Computed values

cubic lanthanum hexaboride [Pm-3m] by DFT (r2SCAN) => density of states within about 0.2 eV of the Fermi energy 0.114 states/eV per atom